Calculated properties

Task: estimate the PBEsol result for trigonal NiSiN2 (P3m1).
Answer: a 2.898 Å, unit-cell edge length c 5.351 Å, D_calc 4.899 g/cm3, ⟨d_NN⟩ 1.778 Å, min. Si–1NN distance 1.733 Å and d_max from Si to its first coordination shell 1.783 Å

Task: estimate the PBEsol result for hexagonal Al3ScC3 (P6_3/mmc) (+2.25% equibiaxial strain in (0001), other strain components zero).
Answer: strain energy per atom 15.67 meV atom⁻¹ and mean in-plane stress σ_∥ (positive = tensile) 9.874 GPa

Q: What does LDA give for molybdenum trioxide-II (P2_1/m) (remark: doubtful: it includes the strain energy of another functional's geometry)?
A: The formation enthalpy is -2.18 eV per atom.
Experimentally, MoO3 (orthorhombic MoO3 type, Pnma) has a formation enthalpy of -180.3 kcal/mol (298 K).

Task: estimate the LDA result for hexagonal MoSeTe (P6_3mc) (8 GPa) (remark: without LO-TO splitting).
Answer: ω_max(Γ) 339 cm-1